Computed values

| Crystal | Symmetry | Case | Method | Remark | Result |
|---|---|---|---|---|---|
| cubic titanium monocarbide | Fm-3m, cubic | Mn impurity, chemical-potential range limited by precipitation of the pure elements or by vacancies forming spontaneously, without other compounds as competing phases | optB86b-vdW on r2SCAN geometries | the same calculation in r2SCAN missed its lab check; this route is in doubt | equilibrium activation energy for diffusion by the C vacancy mechanism, relative to its most stable site (Ti-rich limit) 4.17 eV; activation energy for C-vacancy-mediated diffusion at equilibrium under C-rich conditions, referenced to the most stable site 6.75 eV |
| cubic tantalum monocarbide | Fm-3m, cubic | Ge impurity, chemical-potential range limited by precipitation of the pure elements or by vacancies forming spontaneously, without other compounds as competing phases | RPBE on r2SCAN geometries | the same calculation in r2SCAN missed its lab check | equilibrium activation energy for diffusion by the C vacancy mechanism, relative to its most stable site (Ta-rich limit) 3.92 eV; activation energy for C-vacancy-mediated diffusion at equilibrium under C-rich conditions, referenced to the most stable site 5.17 eV |
| ZrC | Fm-3m | dissolved Ru, rich limits set by the pure elements or spontaneous vacancies, ignoring other compounds | r²SCAN | this method missed its lab check | equilibrium activation energy for diffusion by the C vacancy mechanism, relative to its most stable site (Zr-rich limit) 3.58 eV; activation energy for C-vacancy-mediated diffusion at equilibrium under C-rich conditions, referenced to the most stable site 7.01 eV |